| crystal | case | functional | remark | result |
|---|---|---|---|---|
| pristine cubic TaN(100), distorted | reaction Ru(dmbd)(CO)3 → C9H9O3Ru* + H* (by C-H scission, on the surface's metal atoms; Ru(dmbd)(CO)3 = tricarbonyl(2,3-dimethylbutadiene)ruthenium), 1.54 nm² cell | r2SCAN+rVV10 | a structure isn't fully relaxed; other bonds change too; the ideal slab's distortion is peculiar to this cell | C–H separation at the saddle point for the bond that breaks 1.61 Å; TS imaginary frequency (lower bound) 644 1/cm; zero-point energy correction to the transition-state energy relative to the separated reactants -0.19 eV |
| clean Ru(0001) | reaction Rh(acac)3 → C15H20O6Rh* + H* (by C-H scission; Rh(acac)3 = tris(acetylacetonato)rhodium), 1.57 nm² cell | r2SCAN+rVV10 | - | C–H separation at the saddle point for the bond that breaks 1.42 Å; TS imaginary frequency (lower bound) 766 1/cm; zero-point energy correction to the transition-state energy relative to the separated reactants -0.27 eV |
| clean Cu(111) | reaction Ir(MeCp)(chd) → C12H14Ir* + H* (by C-H scission; Ir(MeCp)(chd) = (1,3-cyclohexadiene)(methylcyclopentadienyl)iridium), 0.88 nm² cell | r2SCAN+rVV10 | - | C–H separation at the saddle point for the bond that breaks 1.73 Å; TS imaginary frequency (lower bound) 927 1/cm |
| clean Mo(110) | reaction Ru(cymene)(chd) → C16H21Ru* + H* (by C-H scission; Ru(cymene)(chd) = (1,3-cyclohexadiene)(p-cymene)ruthenium), 1.12 nm² cell | r2SCAN+rVV10 | crowded by its periodic images | C–H separation at the saddle point for the bond that breaks 1.57 Å; TS imaginary frequency (lower bound) 735 1/cm; zero-point energy correction to the transition-state energy relative to the separated reactants -0.46 eV |
| Co(0001) at full monolayer H* coverage on fcc sites | reaction Ru(EtCp)2 → C14H17Ru* + H* (by C-H scission; Ru(EtCp)2 = bis(ethylcyclopentadienyl)ruthenium), 0.84 nm² cell | r2SCAN+rVV10 | crowded by its periodic images | C–H separation at the saddle point for the bond that breaks 1.86 Å; TS imaginary frequency (lower bound) 649 1/cm; zero-point energy correction to the transition-state energy relative to the separated reactants -0.17 eV |
| clean W(110) | reaction C3H7O* → C3H6O + H* at a full inhibitor layer of isopropanol (bound by iPrOH → C3H7O* + ½ H2; 4.0 per nm²), 1.48 nm² cell | r2SCAN+rVV10 | - | C–H separation at the saddle point for the bond that breaks 1.52 Å; TS imaginary frequency (lower bound) 994 1/cm |